compound	symmetry	system	theory	remark	QTAIM atomic charge of B in the ground state [e]	defect-induced change in the Bader charge on boron [e]
boron nitride	F4̄3m, cubic	nitrogen vacancy, charge -1, atom: B with 3 N at 1.54 to 1.80 Å and 1 B at 2.01 Å, 1.5 Å from the defect	DFT (r2SCAN)	the vacancy's electrons may be shared out unevenly	1.49	-0.70